Sc4Sb3S (Cmmm) by DFT (PBEsol) => K0 78 GPa
ScInS₃ (Fddd) by r2SCAN meta-GGA => K0 57 GPa
FeNiAl₅ (Cmcm) by r2SCAN meta-GGA => K0 135 GPa
NiVO₄ (C2/c) by r2SCAN meta-GGA => K0 98 GPa
CaBiO₃ (P2₁/c) by r2SCAN+rVV10 => K0 128 GPa
KNa₂ErI₆ (C2) by r2SCAN+rVV10 => K0 12 GPa
BaMg₅Bi₄ (P3̄m1) by r2SCAN+rVV10 => K0 39 GPa
Zr₄RhGa (I422) by r2SCAN meta-GGA => K0 126 GPa
Mg₂GaSbO₆ (R3) by r2SCAN meta-GGA => K0 184 GPa
In₂GeS (P4̄m2) by r2SCAN+rVV10 => K0 54 GPa
Pd₂AsSe (P2₁/c) by r2SCAN+rVV10 => K0 107 GPa
Y2NiGaGe5 (Amm2) by r2SCAN meta-GGA => K0 89 GPa
ZrTaN (P4/nmm) by DFT (PBEsol) => K0 230 GPa
SrTa₄O₁₁ (P6₃22) by r2SCAN meta-GGA => K0 188 GPa
MoPt2-type VPt2 (Immm) by r2SCAN meta-GGA => K0 240 GPa
Cu₂HgGeSeS₃ (Cm) by r2SCAN+rVV10 => K0 77 GPa